Compound & Symmetry & Case & Functional & Remark & WF [eV] \\
\hline
InSb & - & (110) film, about 8 Å thick, with N for the outermost Sb & DFT-r2SCAN & - & 4.45 \\
La6In2Al & P-62m & (10-10) surface, 21.9 Å film & DFT-PBEsol & - & 2.91 \\
SrCoNiP$_{2}$ & I$\bar{4}$m2 & (100)-oriented surface, d$_{slab}$ = 5.7 Å & HSEsol & doubtful & 3.61 \\
TaPd$_{3}$ & - & slab cut parallel to the (10$\bar{1}$0) plane, t$_{film}$ ≈ 14 Å, surface ∥ parent {10-10}_hex, Pt replacing the outermost Pd & DFT-PBEsol & - & 5.19 \\
TiTa$_{6}$W$_{5}$ & Immm & (001)-oriented surface, d$_{slab}$ = 20.5 Å & DFT-PBEsol & - & 4.87 \\
Zr$_{4}$CuAs & P4/mcc & (101)-oriented surface, d$_{slab}$ = 4.1 Å & r²SCAN+SOC & - & 3.59 \\
Pd2AuZn & Fm-3m & (110) surface, 6.6 Å film & DFT-PBEsol & - & 5.07 \\
Ca$_{5}$Mg & P$\bar{6}$m2 & (11$\bar{2}$0)-oriented surface, d$_{slab}$ = 7.6 Å & AM05 & - & 1.46 \\
beta′-AgCd & - & (110)-oriented surface, d$_{slab}$ = 7.0 Å & DFT-PBEsol & doubtful: the cells may differ in a second way, such as a distortion that only some of them made, so their differences needn't come from the stated change & 4.43 \\
HfTiBi & Pnma & (010)-oriented surface, d$_{slab}$ = 7.6 Å & DFT-HSE06 & - & 3.68 \\
CaCuP2 & - & (100) film, about 10 Å thick (on the ordered crystal's own axes), with Sr for the outermost Ca & HSEsol & - & 3.69 \\
Y$_{3}$Sc$_{2}$ & R$\bar{3}$m & (11$\bar{2}$0)-oriented surface, d$_{slab}$ = 3.4 Å & DFT-PBEsol & - & 3.04 \\